Calculated properties

The reaction O-HfCl3* + H2Se → O-HfCl2(SeH)* + HCl (co-reactant's ligand exchange; following O-H* + HfCl4 → O-HfCl3* + HCl; the grafted Hf is bonded to one O and one OH of the surface) on OH-terminated α-cristobalite SiO2(101), 4.9 single SiOH/nm² (1.63 nm² cell) was studied in RPBE//r2SCAN+rVV10 (remark: r2SCAN+rVV10 missed its lab check on barriers; a lower path may exist), where its activation energy with respect to the adsorbed reactant equals 0.88 eV, its relative energy of the transition state (zero = separated reactants) equals 0.89 eV, its energy barrier of the reverse surface reaction, from adsorbed products equals 0.30 eV and its overall energy barrier including desorption (largest rise from any state to a later one) equals 0.89 eV.